Computed values

TiMoAl<sub>2</sub> (Amm2) was studied in DFT (PBEsol), where its density equals 5.380 g/cc, its average nearest-neighbor distance equals 2.718 Å, its a equals 2.736 Å, its b-axis length equals 5.460 Å, its unit-cell parameter c equals 24.52 Å and its ⟨d⟩ from the Mo site to its 12 NNs equals 2.776 Å.

Within r2SCAN+rVV10, ordered GaP<sub>0.25</sub>As<sub>0.75</sub> (Amm2) (-3% (001) biaxial strain) is found to have a mean atomic volume of 21.1 Å3/atom.

Within MACE-MPA-0 (machine-learned potential), HfNb<sub>2</sub>MoN<sub>4</sub> (P2/m) (+1% (001) biaxial strain) is found to have an E(ε) − E(0) of 3.584 meV atom⁻¹ and a direction-averaged in-plane stress σ<sub>ip</sub> (positive for tension) of 5.013 GPa.

Within GFN1-xTB (tight binding), Si3Ge5 (Pm) (-1% biaxial strain in the (010) plane) is found to have an E(ε) − E(0) of 2.035 meV atom⁻¹ and a direction-averaged in-plane stress σ<sub>ip</sub> (positive for tension) of -1.407 GPa.

Within DFT (PBEsol), W<sub>2</sub>MoGeSi<sub>5</sub> (Cm) (+3% biaxial strain parallel to (001), zero out-of-plane strain) is found to have a calculated VBM–CBM gap of 0.00 eV.

CaBaHfZrO6 (Pm) (+3% uniaxial strain along [100]) was studied in DFT (PBEsol) (remark: doubtful), where its harmonic mean of the directional hole effective masses equals 2.043 m_e.

Bi<sub>2</sub>O<sub>2</sub>Se (I4/mmm) (uniaxial strain ε = +3% along [001]) was studied in PBE+D3(BJ), where its softest optical mode frequency at q = 0 (negative if unstable) equals 45.97 cm⁻¹.

BaPbZr<sub>2</sub>O<sub>6</sub> (Pmm2) (uniaxial strain ε = -1.5% along [001]) was studied in DFT (r2SCAN) (remark: doubtful), where its harmonic mean of the directional hole effective masses equals 1.642 m_e.